1. monoclinic Ca$_{2}$GaGeAs (space group P2$_{1}$/m): r2SCAN+rVV10 density of states at the Fermi level 0.022 per eV per atom
2. monoclinic V$_{6}$W$_{2}$Al (space group C2/m): r²SCAN density of states at the Fermi level 1.00 per eV per atom
3. Zr4SnGe (space group P4/mcc): r²SCAN density of states at the Fermi level 0.48 per eV per atom
4. orthorhombic Ca$_{3}$LaSe$_{4}$ (space group Cmmm): r2SCAN+rVV10 density of states at the Fermi level 0.26 per eV per atom
5. Sc2Ni2Si3 (space group Cmcm): r²SCAN density of states at the Fermi level 0.43 per eV per atom
6. monoclinic SrPt$_{4}$Sb$_{6}$ (space group C2/c): r²SCAN density of states at the Fermi level 0.009 per eV per atom
7. orthorhombic Au$_{3}$Ga$_{2}$Sn (space group Pmma): r²SCAN density of states at the Fermi level 0.31 per eV per atom
8. NbPt9Cu2 (space group P4/mmm): r²SCAN density of states at the Fermi level 1.07 per eV per atom
9. monoclinic La$_{7}$IrPt$_{4}$ (space group Cm): r²SCAN density of states at the Fermi level 0.69 per eV per atom
10. hexagonal BaAuBi (space group P6$_{3}$/mmc): r2SCAN+rVV10 density of states at the Fermi level 0.038 per eV per atom
11. orthorhombic Ni$_{2}$PuO$_{6}$ (space group Pnnm): r2SCAN+U density of states at the Fermi level 0.30 per eV per atom
12. monoclinic HfTiNb (space group C2/m): r²SCAN density of states at the Fermi level 1.20 per eV per atom
13. tetragonal Mg$_{2}$MoCo$_{5}$B$_{2}$ (space group P4/mbm): r²SCAN density of states at the Fermi level 0.35 per eV per atom
14. orthorhombic LaCo$_{2}$Si (space group Cmcm): r²SCAN density of states at the Fermi level 0.52 per eV per atom
15. Ba2ZnAl7 (space group P-4m2): r²SCAN density of states at the Fermi level 0.25 per eV per atom
16. orthorhombic HfZr$_{2}$P (space group Cmcm): r²SCAN density of states at the Fermi level 0.86 per eV per atom